DFT results

r2SCAN+rVV10 predicts that a free-standing (111) film of 5 cation layers cut from polar orthorhombic (Pca21) ZrO2 (polar axis c, 1×2 cell, with 1 × (O²⁻ added on the positive face and O²⁻ taken off on the negative face) per 92 Å² cell) (remark: the same calculation in HSE06 missed its lab check; the k-mesh can miss a band edge) has a bulk-based ionization potential (IP) of the positive polar face of 7.38 eV and a bulk-referenced ionization potential of the negatively polarized surface of 7.09 eV.
one-shot HSE06 on r2SCAN+rVV10 orbitals and geometries gives a freestanding (111)-oriented monoclinic Hf0.5Zr0.5O2 (P21/c) thin film with a thickness of 5 cation layers (alternating planes of hafnium and zirconium, uptake of 5 H2O per 49 Å² cell on each face) (remark: not checked against measurements; some molecules are loosely bound and turn easily; sensitive to the arrangement of H; the k-mesh can miss a band edge) a depth of the valence band maximum below the higher of the two surface vacuum levels of 6.22 eV, an ionisation energy I measured to the lower of the slab's two vacuum levels of 6.14 eV, a depth of the conduction band minimum below the higher of the two surface vacuum levels of 0.63 eV, a lower-vacuum-level-side electron affinity of 0.55 eV and a calculated VBM–CBM gap (counting any surface states) of 5.59 eV.
r2SCAN+rVV10 gives a free-standing (001) film of 10 cation layers cut from rutile (P42/mnm) TiO2 (in-plane lattice relaxed, with areas as cut, bare) (remark: not checked against measurements; the k-mesh can miss a band edge) a VBM depth below the mean vacuum level of the two faces of 6.30 eV, an electron affinity χ (two-surface average) of 3.71 eV and a calculated VBM–CBM gap (counting any surface states) of 2.59 eV.
one-shot HSE06 on r2SCAN+rVV10 orbitals and geometries predicts that a free-standing (110) film of 12 cation layers cut from tetragonal (P42/nmc) HfO2 (indexed on a 3.6 × 3.6 × 5.2 Å cell, bare) (remark: not checked against measurements; it may have no barrier to the lower form; only metastable; the k-mesh can miss a band edge) has a VBM depth below the mean vacuum level of the two faces of 8.35 eV, an electron affinity χ (two-surface average) of 2.79 eV and a calculated VBM–CBM gap (counting any surface states) of 5.56 eV.
one-shot HSE06 on r2SCAN+rVV10 orbitals and geometries gives a free-standing HfO2 slab (parent phase: polar orthorhombic Pca21, orientation: (001), cation layers: 6) (polar axis [001], (1×2) surface cell of 52 Å² with 2 × (OH⁻ adsorbed on the P+ surface, H⁺ on the P− surface) and 2 La_Hf + 1 V_O, dopants at the slab center) (remark: not checked against measurements; the doped film is only metastable; sensitive to the arrangement of H; the k-mesh can miss a band edge) an ionization energy (IE) of the surface toward which the polarization points of 7.32 eV, an ionisation energy I of the surface with negative bound charge of 7.78 eV, an electron affinity χ of the positively poled surface of 1.97 eV, an EA of the negatively polarized surface of 2.43 eV and a calculated VBM–CBM gap (counting any surface states) of 5.35 eV.
r2SCAN+rVV10 predicts that a free-standing (10-10) film of 6 cation layers cut from wurtzite (P63mc) GaN (2×1 cell, with 2 NH3 taken up on each face per 33 Å² cell) (remark: the same calculation in HSE06 missed its lab check; sensitive to the arrangement of H; the k-mesh can miss a band edge) has an IP (bulk VBM, average of both sides) of 5.33 eV.
r2SCAN+rVV10 gives a freestanding (0001)-oriented film of wurtzite AlN (P63mc, 4 cation layers thick) (3 each of F⁻ and H⁺ adsorbed on the positive and negative surfaces, respectively, per 2×2 cell of 33 Å²) (remark: not checked against measurements; sensitive to the arrangement of H; the k-mesh can miss a band edge) an ionization energy (IE) of the surface toward which the polarization points of 9.22 eV, an ionisation energy I of the surface with negative bound charge of 4.35 eV, an electron affinity χ of the positively poled surface of 5.65 eV, an EA of the negatively polarized surface of 0.78 eV and a calculated VBM–CBM gap (counting any surface states) of 3.57 eV.
r2SCAN+rVV10 predicts that a freestanding (101)-oriented rutile GeO2 (P42/mnm) film 6 cation layers thick (εxx = εyy = -2%, clean slab) (remark: not checked against measurements; the k-mesh can miss a band edge) has a VBM depth below the mean vacuum level of the two faces of 7.95 eV, an electron affinity χ (two-surface average) of 5.86 eV and a calculated VBM–CBM gap (counting any surface states) of 2.08 eV.